Na4H2O [Pbam] by r²SCAN shifted to the HSE06 gap => onset of direct absorption at 1 per μm 3.72 eV, calculated onset above band gap 0.21 eV, onset of direct absorption at 10 per μm 4.25 eV, direct absorption at 589 nm 0.00 per μm, efficiency of an ideal solar cell 0.5 μm thick by direct absorption 0.4 %
C18H28CuF2N4O6 [P-1] by r²SCAN+rVV10 => nearest neighbours (N–Cu) 2.01 Å
LaYMn2Si4 [Pm] by r2SCAN => shear modulus 65.0 GPa, Young's modulus 157 GPa, Poisson ratio 0.21, density 5.06 g/cm³, hydrostatic bulk modulus 90.4 GPa, universal anisotropy index 0.30
Co2CrS4 [Imma] by r2SCAN => formation energy -0.7 eV/atom